DFT results

TiMoSi4 (F222, #22), (110) facet, slab thickness = 8.2 Å by DFT-PBE → surface energy per unit area 2.29 J m-2
Ge2N2O (Cmc21, #36), (010) facet, slab thickness = 5.8 Å by MACE-MPA-0+D3(BJ) (machine-learned potential) → surface energy per unit area 1.64 J m-2
copper (Cu), (111) facet, slab thickness = 6.2 Å by PW91 (remark: doubtful: it includes the strain energy of another functional's geometry) → surface energy per unit area 1.32 J m-2 [expt.: Cu (Fm-3m): mean surface energy 1.65 J/m² (solid-vapour)]
ordered Sn0.5Ge0.5O2 (Cmmm, #65), (010) facet, slab thickness = 10.0 Å by vdW-DF2 (remark: doubtful: it includes the strain energy of another functional's geometry) → surface energy per unit area 1.04 J m-2